According to DFT (PBEsol), Sr$_{6}$ZrO$_{8}$ in Fm-3m (remark: doubtful) has a directionally averaged hole effective mass (harmonic mean) of 1.292 mₑ.

According to mBJ, ZnAlAsSe in R3m has a directionally averaged hole effective mass (harmonic mean) of 0.345 mₑ.